Crystal; Space group; Theory; Remark; Enthalpy of formation [eV/atom]; observed
Zn₃SO₂; Pm; HSE06 hybrid DFT; -; -1.24; -
Ti₃TaIr₂; Cmmm; N12; -; -0.61; -
RhNiZn₂; P4/mmm; PET-OMat-S (machine-learned potential); -; -0.34; -
Cs₄TlBr₅; I4; HSE06 hybrid DFT; -; -1.77; -
KTlCu4Nb2S8; Pm; PET-MAD-S 1.6 (machine-learned potential); -; -0.90; -
Hf₂Rh₂AsP; P-4m2; DFT-LDA; doubtful: it includes the strain energy of another functional's geometry; -1.02; -
Cu₂CdSiS₂Te₂; Fmm2; r2SCAN meta-GGA; -; -0.39; -
HfO₂; C2/m; HSE06 hybrid DFT; doubtful: it includes the strain energy of another functional's geometry; -3.58; HfO2 (monoclinic, P21/c): formation enthalpy -1144.7 kJ/mol (298 K)
BaGe₃Si; I4mm; rev-vdW-DF2; doubtful: it includes the strain energy of another functional's geometry; -0.19; -
YZn₄Ag; F-43m; PET-OMat-S (machine-learned potential); -; -0.21; -
HfZrTa₂V₄Ge₄; I4mm; r2SCAN meta-GGA; -; -0.58; -
Sc2AsTe; P63/mmc; r2SCAN meta-GGA; -; -1.57; -
La₂Ni₂Sn; Immm; r2SCAN meta-GGA; -; -0.53; -
MgZn₃Te₄; P3m1; DFT-LDA; -; -0.50; -
PbBe₂ZnSe₄; Pm; r2SCAN meta-GGA; -; -0.66; -
Hf₂Zr₄B₃C; C2; DFT (PBEsol); doubtful: it relaxed to a cell whose proportions differ from the given one's by over 8%; -0.48; -
Mo₆As₅P; P-62m; DFT (PBEsol); -; -0.36; -
SiSbH; P3m1; r2SCAN+rVV10; -; 0.16; -
Zr₃Pd₄As₄; I-42m; SCAN; doubtful: it includes the strain energy of another functional's geometry; -0.86; -
Mg₂LiInS₄; I-42m; MACE-MPA-0 (machine-learned potential); -; -1.19; -
CuAgGe₄P₆; Cm; vdW-DF2; -; -0.03; -
In₄AlP₄As; Imm2; DFT (PBEsol); -; -0.26; -
BaAg₂S₂; I4₁/amd; MS-PBEl; doubtful: it includes the strain energy of another functional's geometry; -0.93; -
InGa₂Al₂P₃Sb₂; Cm; HSE06 hybrid DFT; -; -0.39; -